Relaxed structures from a DFT study of Ag on Al's site in Al7BN8 (Cm)

They can include metastable forms and reference structures, such as a clean host or a free molecule. Learned potentials proposed many of the starting structures, and made any amorphous part.

A periodic cell (AgAl104B15N120, atomic moments summing to 1.5 μB), relaxed in r2SCAN with forces of up to 0.13 eV/Å left:
240
Lattice="9.7746 -9.1373 5.2844 -9.7746 -9.1373 -5.2844 4.8652 -9.1373 -10.5552" pbc="T T T"
Al 0.057 -22.855 -13.137
Al 0.063 -19.798 -13.128
N -1.849 -19.691 -13.056
Al -4.84 -16.751 -13.097
Al 0.072 -16.788 -13.092
Al 0.056 -13.706 -13.14
N -1.811 -16.967 -12.788
N 0.812 -21.329 -12.287
N -4.237 -15.232 -12.264
N 0.807 -15.232 -12.286
B -2.426 -18.281 -12.183
N 0.664 -18.303 -12.249
Al -2.399 -15.237 -12.223
N 2.971 -21.32 -10.677
N 2.967 -15.229 -10.676
N -1.917 -12.184 -10.683
N -1.918 -18.314 -10.593
Al 4.866 -15.225 -10.552
Al -0.017 -12.185 -10.561
N 3.113 -24.354 -10.544
Al 0.12 -21.325 -10.53
Al -0.018 -18.29 -10.536
N 3.131 -18.275 -10.527
Al -4.9 -15.227 -10.546
N -1.762 -15.218 -10.499
Al 0.113 -15.229 -10.527
N 3.127 -12.179 -10.536
N 5.291 -25.901 -9.626
Al 2.484 -22.871 -9.641
N 5.489 -22.813 -9.638
N 0.611 -19.785 -9.624
Al 2.488 -19.767 -9.641
N 5.487 -19.822 -9.635
N 0.602 -16.78 -9.636
Al 2.483 -16.785 -9.645
N -4.28 -16.725 -9.63
Al -2.398 -16.723 -9.624
N 5.487 -16.722 -9.636
N -4.283 -13.726 -9.633
Al -2.403 -13.728 -9.631
N 0.604 -13.678 -9.638
Al 2.485 -13.669 -9.649
N 5.488 -13.729 -9.634
N 0.6 -10.687 -9.641
Al 2.48 -10.692 -9.645
N 5.485 -10.626 -9.627
Al 4.953 -22.864 -7.857
Al 0.07 -19.814 -7.85
Al 4.951 -19.789 -7.857
Al 9.831 -19.813 -7.854
Al 4.95 -16.764 -7.858
Al 0.066 -16.74 -7.858
Al 9.831 -16.74 -7.856
Al -4.82 -13.688 -7.855
Al 0.067 -13.713 -7.86
Al 4.951 -13.693 -7.856
Al -4.819 -10.666 -7.862
Al 0.067 -10.645 -7.863
N 3.034 -22.971 -7.797
N 7.915 -22.74 -7.805
N 7.914 -19.93 -7.798
N 3.035 -19.675 -7.798
N 3.032 -16.879 -7.804
N -1.851 -16.623 -7.787
N 7.915 -16.631 -7.799
N -1.851 -13.823 -7.792
N 7.916 -13.837 -7.794
N 3.033 -13.578 -7.808
N -6.738 -10.785 -7.809
N 3.033 -10.78 -7.803
Al 4.953 -10.667 -7.844
N -1.848 -10.533 -7.808
N 3.016 -7.488 -7.783
N 0.657 -21.324 -6.987
Al 2.497 -21.323 -6.98
N 5.7 -21.326 -7.015
B 7.327 -21.325 -6.995
N 10.417 -21.326 -6.993
N 0.817 -18.275 -7.015
B 2.449 -18.276 -7
N 5.538 -18.276 -6.997
Al 7.378 -18.278 -6.982
N 10.578 -18.276 -7.014
N -4.067 -15.223 -7.014
B -2.436 -15.225 -6.993
N 0.653 -15.226 -7
Al 2.494 -15.227 -6.994
N 5.703 -15.231 -7.02
B 7.333 -15.233 -6.997
N 10.419 -15.23 -6.993
B -7.32 -12.171 -7
N -4.232 -12.174 -6.994
Al -2.391 -12.174 -6.982
N 0.817 -12.177 -7.021
B 2.448 -12.176 -7.007
N 5.539 -12.184 -6.991
Al 7.381 -12.194 -6.967
N -4.051 -9.129 -7.036
B -2.427 -9.133 -7.014
N 0.651 -9.137 -6.99
Al 2.49 -9.14 -6.976
N 5.697 -9.145 -6.98
N 2.978 -18.275 -5.405
N 12.728 -18.279 -5.402
N -1.91 -15.224 -5.398
N 7.867 -15.236 -5.399
N -6.791 -12.178 -5.396
N 2.975 -12.169 -5.419
N -6.559 -9.271 -5.351
N -1.916 -9.129 -5.401
N 2.975 -6.087 -5.392
N 3.134 -21.32 -5.254
Al 5.011 -21.319 -5.255
Al 0.125 -18.272 -5.258
Al 4.879 -18.274 -5.281
N 8.021 -18.276 -5.258
Al 9.898 -18.273 -5.253
Al -0.011 -15.225 -5.285
N 3.136 -15.223 -5.273
Al 5.013 -15.227 -5.265
Al 9.766 -15.232 -5.274
Al -4.891 -12.174 -5.276
N -1.75 -12.177 -5.26
Al 0.125 -12.174 -5.265
Al 4.875 -12.185 -5.278
Al -4.699 -9.146 -5.27
Al -0.012 -9.13 -5.276
N 3.128 -9.133 -5.25
Al 0.122 -6.09 -5.252
N 8.018 -12.194 -5.241
Al 5.005 -9.143 -5.232
N 0.612 -19.819 -4.358
Al 2.492 -19.828 -4.372
N 5.494 -19.77 -4.357
Al 7.376 -19.763 -4.369
Al -2.391 -16.782 -4.369
N 5.501 -16.776 -4.369
Al 7.381 -16.787 -4.37
N 0.611 -16.721 -4.367
Al 2.493 -16.713 -4.387
N 10.387 -16.726 -4.353
Al 12.274 -16.715 -4.36
N -4.273 -13.675 -4.361
Al -2.393 -13.667 -4.371
N 0.608 -13.723 -4.376
Al 2.488 -13.722 -4.408
N 5.505 -13.682 -4.368
Al 7.383 -13.687 -4.363
Al -2.377 -10.693 -4.361
N 0.61 -10.628 -4.361
Al 2.492 -10.624 -4.367
Al -2.395 -7.576 -4.361
N 0.61 -7.636 -4.355
Al 2.491 -7.642 -4.361
N 0.61 -4.542 -4.353
Al 2.492 -4.532 -4.36
N 10.38 -13.736 -4.348
N -4.252 -10.689 -4.348
N 5.486 -10.697 -4.343
Al 7.368 -10.722 -4.326
Al -7.282 -10.626 -4.332
N -4.303 -7.579 -4.349
Ag -7.164 -7.482 -4.261
Al 9.85 -16.763 -2.575
Al 0.072 -16.75 -2.588
Al 4.96 -16.735 -2.595
N 3.046 -16.613 -2.556
N 3.044 -13.777 -2.594
Al 0.069 -13.678 -2.598
Al 4.961 -13.707 -2.596
Al 9.843 -13.694 -2.571
Al 0.08 -10.665 -2.58
Al 4.952 -10.646 -2.569
Al 0.072 -7.598 -2.578
Al 4.956 -7.622 -2.57
Al 0.073 -4.576 -2.575
N -1.845 -16.875 -2.526
N 7.933 -16.876 -2.525
N -1.846 -13.575 -2.529
N 7.928 -13.579 -2.515
N -1.834 -10.787 -2.52
N 7.925 -10.794 -2.495
N 3.037 -10.517 -2.523
N 3.039 -7.73 -2.517
N -1.848 -7.491 -2.52
N -1.846 -4.695 -2.52
N 3.039 -4.437 -2.516
N 0.817 -15.207 -1.767
B 2.468 -15.158 -1.784
N 0.659 -18.262 -1.72
Al 2.493 -18.245 -1.738
Al -2.382 -15.225 -1.714
N 5.561 -15.225 -1.742
Al 7.397 -15.229 -1.708
N 10.589 -15.227 -1.724
B 12.218 -15.227 -1.705
B -2.425 -12.185 -1.719
N 0.665 -12.178 -1.719
Al 2.505 -12.167 -1.718
N 5.711 -12.183 -1.733
B 7.343 -12.184 -1.706
Al -2.368 -9.146 -1.696
N 0.824 -9.13 -1.736
B 2.455 -9.127 -1.719
N 5.545 -9.135 -1.709
Al 7.386 -9.137 -1.693
B -2.428 -6.09 -1.715
N 0.66 -6.088 -1.713
Al 2.501 -6.084 -1.699
Al -2.381 -3.044 -1.705
N 0.823 -3.038 -1.733
N 3.024 -15.037 -0.337
N 7.867 -12.185 -0.107
N 2.984 -9.128 -0.12
Al 0.127 -15.201 -0.01
Al 4.892 -15.209 -0.034
N 8.016 -15.229 0.027
Al 0.003 -12.178 -0.004
N 3.143 -12.154 0.012
Al 5.018 -12.179 0.022
Al 9.767 -12.183 0.011
Al 0.139 -9.135 0.024
Al 4.884 -9.135 0.007
N 8.023 -9.137 0.031
N 3.141 -6.087 0.025
Al 5.018 -6.087 0.027
Al 0.14 -3.042 0.027
N 5.501 -13.731 0.921
Al 7.383 -13.738 0.92
Al 2.501 -13.649 0.891
Al 2.502 -10.679 0.912
N 5.504 -10.633 0.924
Al 7.384 -10.626 0.92
Al 2.502 -7.577 0.914
N 5.503 -7.637 0.922
Al 2.503 -4.599 0.919
Al 9.849 -10.644 2.703
N 7.932 -10.534 2.762
B 7.342 -9.137 3.559
Al 9.76 -9.154 5.271

A periodic cell (AgAl104B15N120, charge +2), relaxed in r2SCAN with forces of up to 0.12 eV/Å left:
240
Lattice="9.7746 -9.1373 5.2844 -9.7746 -9.1373 -5.2844 4.8652 -9.1373 -10.5552" pbc="T T T"
N -1.347 -15.801 -13.562
Al 0.078 -19.768 -13.136
Al -4.859 -16.731 -13.107
Al 0.108 -13.603 -13.088
N -1.883 -19.675 -13.029
N 0.807 -21.301 -12.29
N 0.624 -18.217 -12.297
N -4.196 -15.221 -12.286
N 0.894 -15.134 -12.258
Al -2.399 -14.93 -12.213
B -2.582 -18.71 -12.055
N 2.973 -21.309 -10.678
N -1.936 -18.329 -10.715
N 2.995 -15.211 -10.665
N 3.102 -24.306 -10.577
Al -0.01 -18.27 -10.574
Al -4.895 -15.216 -10.556
N -1.741 -15.221 -10.552
N -1.908 -12.126 -10.621
Al 0.113 -21.32 -10.536
Al 4.869 -21.321 -10.549
N 3.125 -18.27 -10.536
Al 0.142 -15.205 -10.528
N 3.146 -12.169 -10.524
Al -0.01 -12.143 -10.534
Al 2.463 -22.857 -9.652
N 0.595 -19.761 -9.653
N 0.595 -16.773 -9.658
Al 2.49 -16.777 -9.654
N -4.279 -16.724 -9.653
Al -2.411 -16.712 -9.668
Al 2.473 -10.684 -9.652
N 5.094 -25.914 -9.625
N 5.532 -22.836 -9.633
Al 2.483 -19.759 -9.65
N 5.504 -19.83 -9.634
N 5.495 -16.732 -9.637
N -4.263 -13.723 -9.648
Al -2.383 -13.707 -9.621
N 0.612 -13.658 -9.634
Al 2.496 -13.653 -9.644
N 5.498 -13.73 -9.633
N 0.607 -10.661 -9.621
N 5.503 -10.63 -9.648
Al 4.923 -22.836 -7.852
Al 0.076 -19.806 -7.865
Al 4.95 -19.765 -7.853
Al 4.952 -16.756 -7.862
Al 0.065 -16.738 -7.872
Al 9.832 -16.72 -7.861
Al -4.81 -13.685 -7.867
Al 0.073 -13.707 -7.858
Al 4.951 -13.699 -7.862
N -6.733 -10.794 -7.855
Al -4.819 -10.663 -7.864
Al 4.93 -10.702 -7.89
Al 0.073 -10.636 -7.854
N 3.037 -22.956 -7.817
N 7.926 -19.836 -7.79
Al 9.842 -19.764 -7.847
N 3.029 -19.657 -7.813
N 3.033 -16.871 -7.818
N -1.849 -16.635 -7.835
N 7.915 -16.596 -7.796
N -1.844 -13.825 -7.797
N 7.925 -13.836 -7.812
N 3.035 -13.567 -7.803
N 3.037 -10.772 -7.807
N -1.838 -10.517 -7.794
N 7.939 -22.448 -7.654
N 3.014 -7.471 -7.739
N 0.662 -21.315 -7.006
Al 2.503 -21.314 -6.994
N 5.687 -21.289 -7.007
N 10.457 -21.248 -6.953
N 0.818 -18.268 -7.033
B 2.452 -18.277 -7.024
N 5.541 -18.255 -6.989
Al 7.382 -18.225 -6.965
N 10.584 -18.244 -7.018
N -4.061 -15.224 -7.029
B -2.437 -15.214 -7.005
N 0.656 -15.227 -7.009
Al 2.496 -15.225 -7.013
N 5.705 -15.224 -7.018
B 7.343 -15.24 -7.007
N 10.411 -15.211 -6.999
Al 7.374 -12.256 -6.969
B -7.308 -12.188 -7.019
N -4.224 -12.173 -7.001
Al -2.385 -12.167 -6.985
N 0.829 -12.176 -7.018
B 2.45 -12.178 -7.012
N 5.54 -12.187 -6.994
N 5.738 -9.191 -6.984
N -4.022 -9.133 -7.046
B -2.399 -9.146 -7.022
N 0.664 -9.131 -6.995
Al 2.49 -9.136 -6.973
B 7.36 -21.206 -6.943
N 2.987 -18.282 -5.426
N 12.704 -18.298 -5.435
N -1.908 -15.228 -5.42
N 7.868 -15.226 -5.398
N -6.78 -12.217 -5.408
N 2.99 -12.173 -5.409
N -6.462 -9.336 -5.405
N -1.848 -9.171 -5.416
N 2.983 -6.089 -5.389
N 3.138 -21.323 -5.272
Al 5.013 -21.301 -5.253
Al 0.121 -18.274 -5.278
Al 4.888 -18.268 -5.275
Al -0.015 -15.229 -5.297
N 3.138 -15.228 -5.288
Al 5.018 -15.229 -5.266
Al 9.778 -15.229 -5.272
Al -4.883 -12.18 -5.284
N -1.737 -12.188 -5.266
Al 0.13 -12.179 -5.267
Al 4.884 -12.188 -5.274
Al -4.654 -9.171 -5.28
Al 0.031 -9.156 -5.282
Al 0.156 -6.08 -5.261
N 8.032 -18.247 -5.244
Al 9.918 -18.247 -5.246
N 8.007 -12.194 -5.249
N 3.126 -9.144 -5.243
Al 4.982 -9.145 -5.216
Al 2.486 -16.74 -4.457
N 0.617 -19.813 -4.375
Al 2.497 -19.836 -4.392
N 5.5 -19.756 -4.353
Al -2.394 -16.776 -4.379
Al 7.387 -16.769 -4.358
N 0.616 -16.726 -4.378
N 10.434 -16.708 -4.352
Al 12.351 -16.702 -4.369
N -4.267 -13.681 -4.37
Al -2.394 -13.672 -4.387
N 0.617 -13.733 -4.373
Al 2.487 -13.724 -4.448
Al 7.384 -13.692 -4.358
Al -2.356 -10.705 -4.362
Al -7.259 -10.65 -4.417
Al 2.5 -10.638 -4.353
Ag -7.443 -7.817 -4.354
N -4.062 -7.661 -4.397
Al -2.224 -7.618 -4.39
N 0.606 -7.64 -4.353
Al 2.493 -7.644 -4.359
N 0.62 -4.531 -4.359
Al 2.504 -4.528 -4.37
Al 7.381 -19.724 -4.339
N 5.497 -16.763 -4.346
N 5.495 -13.687 -4.347
N 10.365 -13.72 -4.35
N -4.23 -10.711 -4.336
N 5.499 -10.693 -4.346
Al 7.372 -10.743 -4.311
N 0.628 -10.648 -4.346
Al 0.05 -16.794 -2.607
Al 9.872 -16.753 -2.585
Al 4.977 -16.738 -2.569
N 3.015 -16.576 -2.572
N 3.015 -13.898 -2.557
Al -4.799 -13.705 -2.594
Al 0.047 -13.668 -2.607
Al 4.969 -13.733 -2.573
Al 9.847 -13.692 -2.571
Al 0.089 -10.672 -2.57
Al 4.957 -10.658 -2.565
Al 0.1 -7.603 -2.563
Al 4.965 -7.623 -2.578
Al -4.486 -7.512 -2.643
Al 0.119 -4.57 -2.572
N 7.946 -16.858 -2.519
N -1.841 -16.85 -2.541
N -1.848 -13.563 -2.541
N 7.918 -13.581 -2.51
N -1.83 -10.778 -2.513
N 7.931 -10.793 -2.507
N 3.048 -10.575 -2.511
N 3.048 -7.751 -2.523
N -1.819 -7.482 -2.505
N -1.788 -4.668 -2.494
N 3.049 -4.444 -2.529
B 2.336 -15.244 -2.221
N 0.877 -15.233 -1.79
N 0.67 -18.272 -1.722
Al 2.506 -18.302 -1.726
B 12.216 -15.253 -1.702
Al -2.398 -15.212 -1.73
N 5.522 -15.229 -1.659
Al 7.405 -15.229 -1.697
N 10.6 -15.22 -1.727
B -2.422 -12.171 -1.721
N 0.664 -12.197 -1.709
Al 2.493 -12.21 -1.689
N 5.699 -12.198 -1.729
B 7.354 -12.196 -1.706
Al -2.362 -9.136 -1.703
N 0.84 -9.143 -1.731
B 2.463 -9.134 -1.705
N 5.55 -9.139 -1.723
Al 7.389 -9.133 -1.709
N 0.683 -6.089 -1.712
Al 2.521 -6.094 -1.707
B -2.357 -6.019 -1.684
Al -2.346 -3.009 -1.693
N 0.845 -3.036 -1.741
N 7.884 -12.172 -0.126
N 2.996 -9.139 -0.131
Al 0.098 -15.216 0.005
N 8.05 -15.206 0.026
N 3.163 -12.217 0.035
Al 5.052 -12.177 0.035
Al 9.786 -12.172 -0.006
Al 0.141 -9.141 0.025
Al 4.897 -9.13 -0.003
N 8.024 -9.126 0.014
Al 0.027 -6.09 0.006
N 3.15 -6.104 0.016
Al 5.023 -6.089 0.016
Al 0.155 -3.049 0.015
Al 5.157 -15.256 0.124
Al 7.473 -13.707 0.947
Al 2.523 -10.664 0.916
N 5.51 -10.624 0.923
Al 7.394 -10.614 0.91
Al 2.509 -7.582 0.912
N 5.503 -7.635 0.915
Al 2.513 -4.616 0.901
N 5.592 -13.678 0.977
N 3.485 -15.185 1.101
Al 2.492 -13.508 1.137
Al 9.863 -10.649 2.688
N 7.947 -10.523 2.745
B 7.33 -9.141 3.572
Al 9.721 -9.165 5.255

A periodic cell (AgAl104B15N120, charge -1, atomic moments summing to 0.7 μB), relaxed in r2SCAN with forces of up to 0.12 eV/Å left:
240
Lattice="9.7746 -9.1373 5.2844 -9.7746 -9.1373 -5.2844 4.8652 -9.1373 -10.5552" pbc="T T T"
Al 0.052 -22.852 -13.14
Al 0.059 -19.794 -13.135
N -1.85 -19.694 -13.064
Al 0.057 -16.795 -13.109
Al -4.851 -16.74 -13.108
Al 0.049 -13.708 -13.141
N -1.813 -16.968 -12.774
N 0.811 -21.327 -12.289
N 0.665 -18.302 -12.252
N -4.248 -15.226 -12.257
N 0.804 -15.237 -12.29
B -2.428 -18.272 -12.192
Al -2.408 -15.247 -12.239
N 2.968 -21.313 -10.679
N 2.966 -15.23 -10.678
N -1.919 -12.182 -10.68
N 3.09 -24.332 -10.557
N -1.921 -18.316 -10.587
Al 4.865 -15.226 -10.553
Al -0.018 -12.185 -10.561
Al 0.113 -21.321 -10.534
Al -0.024 -18.287 -10.543
N 3.128 -18.273 -10.53
Al -4.904 -15.225 -10.545
N -1.769 -15.215 -10.504
Al 0.105 -15.231 -10.534
N 3.128 -12.184 -10.539
Al 2.484 -13.672 -9.65
Al 2.488 -10.691 -9.652
N 5.219 -25.888 -9.616
Al 2.475 -22.865 -9.645
N 5.476 -22.809 -9.639
N 0.607 -19.781 -9.627
Al 2.485 -19.765 -9.645
N 5.484 -19.818 -9.634
N 0.599 -16.78 -9.637
Al 2.479 -16.784 -9.648
N -4.285 -16.724 -9.627
Al -2.401 -16.722 -9.629
N 5.485 -16.723 -9.634
N -4.287 -13.723 -9.63
Al -2.408 -13.728 -9.633
N 0.603 -13.681 -9.64
N 5.482 -13.731 -9.635
N 0.605 -10.689 -9.643
N 5.491 -10.625 -9.632
Al 4.947 -22.864 -7.859
Al 0.065 -19.813 -7.853
Al 4.948 -19.789 -7.855
Al 9.829 -19.815 -7.855
Al 4.949 -16.764 -7.856
Al 0.062 -16.739 -7.859
Al 9.829 -16.742 -7.857
Al -4.823 -13.684 -7.852
Al 0.064 -13.713 -7.862
Al 4.949 -13.692 -7.857
Al -4.831 -10.659 -7.855
Al 4.961 -10.659 -7.853
Al 0.069 -10.646 -7.866
N 3.027 -22.969 -7.8
N 7.909 -22.73 -7.8
N 7.911 -19.925 -7.797
N 3.031 -19.674 -7.801
N 3.031 -16.877 -7.807
N -1.854 -16.622 -7.787
N 7.912 -16.631 -7.799
N -1.854 -13.822 -7.793
N 7.911 -13.838 -7.795
N 3.031 -13.578 -7.809
N -6.746 -10.792 -7.831
N 3.034 -10.777 -7.807
N -1.844 -10.535 -7.807
N 3 -7.478 -7.763
N 0.653 -21.322 -6.988
Al 2.494 -21.324 -6.983
N 5.696 -21.324 -7.012
B 7.326 -21.327 -6.995
N 10.417 -21.329 -6.994
N 0.813 -18.274 -7.018
B 2.447 -18.276 -7
N 5.537 -18.276 -6.993
Al 7.379 -18.277 -6.976
N 10.577 -18.278 -7.019
N -4.07 -15.222 -7.014
B -2.438 -15.224 -6.994
N 0.651 -15.226 -7.001
Al 2.492 -15.227 -6.996
N 5.701 -15.23 -7.016
B 7.333 -15.23 -6.996
N 10.412 -15.229 -7
B -7.32 -12.173 -7.002
N -4.234 -12.171 -6.993
Al -2.394 -12.172 -6.983
N 0.819 -12.178 -7.025
B 2.451 -12.171 -7.009
N 5.536 -12.183 -6.994
Al 7.379 -12.186 -6.976
N -4.039 -9.13 -7.031
B -2.427 -9.131 -7.011
N 0.653 -9.14 -6.993
Al 2.492 -9.137 -6.973
N 5.693 -9.14 -6.981
N 2.974 -18.274 -5.41
N 12.728 -18.287 -5.414
N -1.913 -15.223 -5.399
N 7.87 -15.235 -5.398
N -6.8 -12.196 -5.402
N 2.976 -12.17 -5.422
N -6.543 -9.264 -5.35
N -1.902 -9.132 -5.401
N 2.97 -6.086 -5.386
N 3.129 -21.32 -5.26
Al 5.005 -21.317 -5.253
Al 0.122 -18.272 -5.259
Al 4.875 -18.274 -5.277
N 8.025 -18.275 -5.254
Al 9.908 -18.27 -5.253
Al -0.013 -15.224 -5.284
N 3.132 -15.225 -5.276
Al 5.01 -15.23 -5.26
Al 9.775 -15.234 -5.273
Al -4.902 -12.165 -5.276
N -1.746 -12.176 -5.263
Al 0.126 -12.175 -5.269
Al 4.876 -12.185 -5.28
Al -4.742 -9.151 -5.267
Al -0.007 -9.133 -5.279
Al 0.122 -6.089 -5.253
N 8.012 -12.192 -5.245
N 3.128 -9.135 -5.245
Al 5.006 -9.142 -5.237
N 0.605 -19.821 -4.364
Al 2.488 -19.828 -4.372
N 5.494 -19.769 -4.354
Al 7.376 -19.762 -4.364
Al -2.392 -16.782 -4.369
N 5.503 -16.778 -4.366
Al 7.384 -16.785 -4.365
N 0.607 -16.722 -4.369
Al 2.491 -16.715 -4.38
N 10.408 -16.726 -4.356
Al 12.317 -16.711 -4.361
N -4.277 -13.673 -4.364
Al -2.397 -13.663 -4.374
N 0.607 -13.723 -4.377
Al 2.486 -13.722 -4.41
N 5.504 -13.683 -4.368
Al 7.382 -13.685 -4.364
Al -2.378 -10.69 -4.363
Al -7.26 -10.595 -4.367
N 0.613 -10.632 -4.36
Al 2.494 -10.627 -4.365
N -4.277 -7.585 -4.352
Al -2.394 -7.581 -4.364
N 0.61 -7.637 -4.354
Al 2.491 -7.643 -4.36
N 0.608 -4.541 -4.354
Al 2.49 -4.531 -4.36
N 10.37 -13.729 -4.349
N -4.239 -10.693 -4.346
N 5.482 -10.698 -4.341
Al 7.364 -10.722 -4.327
Ag -7.199 -7.428 -4.238
Al 0.077 -16.753 -2.583
Al 9.862 -16.761 -2.582
Al 4.956 -16.742 -2.587
N 3.043 -16.616 -2.56
N 3.042 -13.773 -2.605
Al 0.069 -13.683 -2.596
Al 4.956 -13.715 -2.594
Al 9.838 -13.693 -2.571
Al 0.081 -10.668 -2.58
Al 4.949 -10.651 -2.567
Al 0.072 -7.6 -2.577
Al 4.954 -7.621 -2.568
Al 0.071 -4.576 -2.575
N -1.846 -16.874 -2.529
N 7.944 -16.874 -2.526
N -1.847 -13.571 -2.535
N 7.924 -13.581 -2.515
N -1.829 -10.785 -2.521
N 7.921 -10.797 -2.496
N 3.035 -10.522 -2.518
N 3.037 -7.733 -2.515
N -1.843 -7.492 -2.52
N -1.847 -4.698 -2.523
N 3.037 -4.444 -2.519
N 0.81 -15.208 -1.762
B 2.463 -15.162 -1.776
N 0.664 -18.264 -1.72
Al 2.512 -18.255 -1.699
Al -2.388 -15.221 -1.721
N 5.561 -15.229 -1.738
Al 7.395 -15.234 -1.706
N 10.583 -15.222 -1.723
B 12.213 -15.233 -1.703
B -2.427 -12.183 -1.722
N 0.663 -12.18 -1.719
Al 2.504 -12.176 -1.712
N 5.705 -12.188 -1.73
B 7.337 -12.188 -1.706
Al -2.37 -9.146 -1.701
N 0.825 -9.132 -1.735
B 2.455 -9.132 -1.718
N 5.542 -9.137 -1.709
Al 7.383 -9.139 -1.696
B -2.432 -6.094 -1.719
N 0.66 -6.089 -1.713
Al 2.501 -6.086 -1.699
Al -2.38 -3.046 -1.708
N 0.82 -3.041 -1.737
N 3.019 -15.021 -0.347
N 7.863 -12.189 -0.11
N 2.982 -9.13 -0.118
Al 0 -18.273 -0.004
Al 0.109 -15.21 0.004
Al 4.877 -15.23 -0.03
N 8.021 -15.23 0.027
Al 0 -12.178 -0.003
N 3.137 -12.157 0.019
Al 5.01 -12.188 0.025
Al 9.762 -12.184 0.01
Al 0.136 -9.134 0.023
Al 4.882 -9.137 0.007
N 8.019 -9.137 0.028
N 3.138 -6.092 0.026
Al 5.014 -6.085 0.027
Al 0.146 -3.037 0.025
Al 2.49 -13.669 0.888
N 5.495 -13.739 0.92
Al 7.375 -13.743 0.918
Al 2.498 -10.683 0.914
N 5.502 -10.637 0.922
Al 7.383 -10.63 0.917
Al 2.5 -7.579 0.914
N 5.501 -7.638 0.92
Al 2.5 -4.597 0.913
Al 9.855 -10.64 2.705
N 7.932 -10.538 2.756
B 7.345 -9.14 3.56
